First-principles data

## the gas-phase dissociative electron attachment e⁻ + MoO2Et → Mo(O)Et⁻ + O
ωB97M-V//ωB97X-D3(BJ) results
remark: not checked against measurements; a ground state's spin is unsure
thermochemical threshold energy at 0 K: 5.62 eV

## gas-phase negative ion formation via e⁻ + MoCl2Br3 → MoCl2Br2 + Br⁻
CCSD(T)//ωB97X-D3(BJ) results
remark: not checked against measurements; some of this molecule's thresholds have a large triples correction
thermochemical threshold energy at 0 K: -2.00 eV

## the gas-phase dissociative ionization e⁻ + iPrOH → (CH3)2COH + H⁺ + 2 e⁻, parent molecule: isopropanol
PBE0-D3(BJ)//ωB97X-D3(BJ) results
thermochemical threshold energy at 0 K: 17.38 eV

## gas-phase dissociative electron attachment e⁻ + Si(OH)3(OEt) → Si(OH)3⁻ + OEt
CCSD(T)//ωB97X-D3(BJ) results
remark: not checked against measurements; a structure keeps a stray imaginary mode
thermochemical threshold energy at 0 K: 4.04 eV

## the gas-phase dissociative electron attachment e⁻ + PdH2 → PdH⁻ + H
ωB97M-V//ωB97X-D3(BJ) results
remark: not checked against measurements; a species has a lower, rearranged form
thermochemical threshold energy at 0 K: 0.08 eV

## gas-phase dissociative electron attachment e⁻ + ScCl3(NCMe) → ScCl2(NCMe)⁻ (rearranged) + Cl, NCMe: acetonitrile
B2GP-PLYP-D3(BJ)//ωB97X-D3(BJ) results
remark: not checked against measurements
thermochemical threshold energy at 0 K: 1.67 eV

## gas-phase dissociative ionization e⁻ + CuCp(PF3) → CuCp⁺ + PF3 + 2 e⁻
PBE0-D3(BJ)//ωB97X-D3(BJ) results
remark: not checked against measurements
thermochemical threshold energy at 0 K: 9.38 eV

## the gas-phase dissociative electron attachment e⁻ + Mo(NH2)2 → Mo(NH2) + NH2⁻
CCSD(T)//ωB97X-D3(BJ) results
remark: not checked against measurements; a structure keeps a stray imaginary mode
thermochemical threshold energy at 0 K: 2.97 eV

## gas-phase EI fragmentation pathway ZrCl4(OH2) + e⁻ → [ZrCl4]⁺ + H2O + 2e⁻
B2GP-PLYP-D3(BJ)//ωB97X-D3(BJ) results
remark: not checked against measurements
thermochemical threshold energy at 0 K: 11.92 eV

## electron attachment to an isolated VCl3(NCO) molecule with dissociation into neutral VCl3 and the NCO⁻ anion
r2SCAN-D4//ωB97X-D3(BJ) results
remark: not checked against measurements
thermochemical threshold energy at 0 K: 0.19 eV

## dissociative ionization of gas-phase SiF3I by electron impact to give SiF2I⁺ + F + 2e⁻
B2GP-PLYP-D3(BJ)//ωB97X-D3(BJ) results
remark: not checked against measurements
thermochemical threshold energy at 0 K: 14.75 eV

## the gas-phase ion-pair formation e⁻ + Sn(vinyl)4 → Sn(vinyl)3⁺ + C2H3⁻ + e⁻
r2SCAN-D4//ωB97X-D3(BJ) results
remark: not checked against measurements
thermochemical threshold energy at 0 K: 8.72 eV

## the gas-phase dissociative ionization e⁻ + AlMe2(SiMe3) → AlMe2⁺ + SiMe3 + 2 e⁻
B2GP-PLYP-D3(BJ)//ωB97X-D3(BJ) results
remark: not checked against measurements
thermochemical threshold energy at 0 K: 9.01 eV

## the gas-phase dissociative electron attachment e⁻ + Al2Cl6 → AlCl3⁻ + AlCl3
PBE0-D3(BJ)//ωB97X-D3(BJ) results
remark: not checked against measurements
thermochemical threshold energy at 0 K: -0.05 eV

## gas-phase dissociative electron attachment e⁻ + GeH3(NMe2) → GeH3⁻ + NMe2
PBE0-D3(BJ)//ωB97X-D3(BJ) results
remark: not checked against measurements
thermochemical threshold energy at 0 K: 1.30 eV

## gas-phase negative ion formation via e⁻ + MoH(CO)4 → Mo(CO)4 + H⁻
B2GP-PLYP-D3(BJ)//ωB97X-D3(BJ) results
remark: not checked against measurements
thermochemical threshold energy at 0 K: 1.00 eV

## gas-phase dissociative electron attachment e⁻ + SiBr(NMe2)2 → Si(NMe2)2 + Br⁻
ωB97M-V//ωB97X-D3(BJ) results
remark: not checked against measurements
thermochemical threshold energy at 0 K: -1.18 eV

## gas-phase dissociative electron attachment e⁻ + Co(OMe)2 → Co(OMe)⁻ + OCH3
CCSD(T)//ωB97X-D3(BJ) results
remark: not checked against measurements
thermochemical threshold energy at 0 K: 2.85 eV

## EI fragmentation Mo(C2H4)(CO)4 + e⁻ → [C2H4]⁺ + Mo(CO)4 + 2e⁻ (gas phase)
r2SCAN-D4//ωB97X-D3(BJ) results
remark: not checked against measurements
thermochemical threshold energy at 0 K: 11.50 eV

## dissociative ionization of gas-phase AuCl(NH3) by electron impact to give Au(NH3)⁺ + Cl + 2e⁻
r2SCAN-D4//ωB97X-D3(BJ) results
remark: not checked against measurements
thermochemical threshold energy at 0 K: 11.40 eV

## the gas-phase dissociative electron attachment e⁻ + GeEt4 → GeEt3⁻ + C2H5
ωB97M-V//ωB97X-D3(BJ) results
remark: not checked against measurements
thermochemical threshold energy at 0 K: 1.95 eV

## the gas-phase ion-pair formation e⁻ + BuPO3H2 → nBu⁺ (rearranged) + PO(OH)2⁻ + e⁻, parent molecule: butylphosphonic acid
r2SCAN-D4//ωB97X-D3(BJ) results
remark: not checked against measurements
thermochemical threshold energy at 0 K: 8.51 eV

## gas-phase dissociative ionization e⁻ + HfCpMe → HfMe + Cp⁺ + 2 e⁻
B2GP-PLYP-D3(BJ)//ωB97X-D3(BJ) results
remark: not checked against measurements
thermochemical threshold energy at 0 K: 12.65 eV

## the gas-phase dissociative electron attachment e⁻ + Ru(EtCp)Et → Ru(EtCp)⁻ + C2H5
r2SCAN-D4//ωB97X-D3(BJ) results
remark: not checked against measurements; a ground state's spin is unsure
thermochemical threshold energy at 0 K: 2.45 eV